Relaxed structures from a DFT study of the aqueous cleavage of the In-N bond of In(NH2)2(NH3)-NHIn(NH2)2(NH3) (a cluster model of InN) by water; 3 further explicit waters, hydrolysis

They can include metastable forms and fragments. Learned potentials proposed many of the starting structures.

The reactants' complex (23 H, 2 In, 7 N and 4 O atoms, singlet), relaxed in B3LYP-D4 in a continuum of water:
36
pbc="F F F"
N -2.399 0.255 1.682
In -0.835 -1.176 1.633
N -1.983 -2.477 0.032
N 0.483 0.091 3.087
N 0.699 -0.946 0.093
In 0.27 0.525 -1.566
N -0.681 1.971 -0.055
N 1.525 -0.886 -3.005
N 2.284 1.571 -1.046
O -1.575 -0.51 -2.018
O 1.64 2.254 1.633
O 0.081 1.92 -3.201
O -0.598 -2.808 2.951
H -2.536 0.634 2.622
H -3.297 -0.149 1.407
H -1.969 -1.897 -0.827
H -1.531 -3.37 -0.18
H -0.061 0.444 3.878
H 1.246 -0.462 3.484
H 0.912 0.917 2.6
H 0.863 -1.86 -0.337
H -1.432 1.508 0.496
H 0.062 2.258 0.612
H 1.872 -0.373 -3.82
H 2.338 -1.301 -2.543
H 2.472 2.382 -1.64
H 3.099 0.957 -1.114
H 2.204 1.901 -0.057
H -1.806 -0.383 -2.949
H 1.589 -0.696 0.531
H 0.957 -1.659 -3.359
H 2.01 2.973 2.166
H -2.955 -2.68 0.272
H -0.809 1.841 -3.572
H -1.065 2.809 -0.494
H -1.072 -3.579 2.607

The products' complex (23 H, 2 In, 7 N and 4 O atoms, singlet), relaxed in B3LYP-D4 in a continuum of water:
36
pbc="F F F"
N 0.949 -4.065 0.328
In 0.522 -1.952 1.422
N 2.08 -0.959 0.361
N 0.066 -0.005 2.667
N -1.441 -1.97 0.605
In -0.877 2.018 -0.999
N -0.735 -0.201 -1.635
N 1.246 1.811 -0.108
N 0.217 2.423 -3.067
O -1.618 1.625 0.995
O -2.803 1.985 -1.977
O -0.799 4.166 -0.77
O 1.022 -3.023 3.187
H 0.842 -3.995 -0.687
H 1.901 -4.397 0.503
H 2.908 -0.869 0.958
H 2.39 -1.516 -0.44
H -0.549 0.613 2.098
H -0.412 -0.191 3.551
H 0.914 0.519 2.894
H -2.12 -1.53 1.23
H -1.069 -0.856 -0.888
H 0.226 -0.469 -1.858
H 1.273 2.25 0.815
H 1.558 0.813 0.013
H 0.602 3.37 -3.103
H -0.434 2.337 -3.852
H 0.99 1.779 -3.249
H -2.519 1.277 0.931
H -1.78 -2.922 0.445
H 1.949 2.288 -0.676
H -3.214 2.855 -1.872
H 0.315 -4.802 0.644
H -1.257 4.399 0.051
H -1.295 -0.37 -2.473
H 0.95 -2.44 3.956

The reactants' complex (23 H, 2 In, 7 N and 4 O atoms, singlet), relaxed in B3LYP-D4 in a continuum of water:
36
pbc="F F F"
N -0.594 -0.554 -1.942
In -0.217 -1.802 -0.204
N -0.442 -3.797 -1.606
N -2.616 -1.971 0.023
N -0.241 -0.217 1.403
In 0.438 1.866 1.025
N -1.019 2.019 -0.753
N 2.028 1.148 -0.535
N 1.252 4.008 0.393
O -1.078 2.848 2.228
O -0.05 -3.274 1.395
O 1.987 1.931 2.536
O 1.953 -1.749 -0.526
H -1.328 -0.971 -2.522
H 0.234 -0.531 -2.544
H -0.835 -3.559 -2.52
H 0.468 -4.229 -1.779
H -3.045 -2.527 -0.721
H -3.053 -1.047 -0.01
H -2.89 -2.4 0.91
H -1.193 -0.153 1.775
H -0.94 1.107 -1.283
H -1.987 2.127 -0.441
H 2.095 0.11 -0.532
H 2.955 1.522 -0.324
H 1.268 4.153 -0.619
H 2.207 4.155 0.731
H 0.677 4.754 0.792
H -0.721 2.979 3.118
H 0.309 -0.588 2.183
H 1.803 1.434 -1.491
H 0.216 -4.13 1.031
H -1.041 -4.521 -1.202
H 1.836 1.216 3.17
H -0.827 2.789 -1.398
H 2.392 -2.145 0.241

A reactant or product on its own (8 H, 1 In, 3 N and 1 O atoms, singlet), relaxed in B3LYP-D4 in a continuum of water:
13
pbc="F F F"
N -1.462 -1.386 -0.725
In 0.189 -0.381 0.087
N 2.118 -0.407 -0.723
N -0.468 1.791 -0.242
O 0.33 -0.247 2.184
H -1.248 -2.374 -0.887
H -2.244 -1.376 -0.064
H 2.252 -1.215 -1.337
H 2.817 -0.501 0.018
H 0.206 2.455 0.15
H -0.569 2.017 -1.236
H -1.371 1.986 0.201
H -0.549 -0.363 2.574
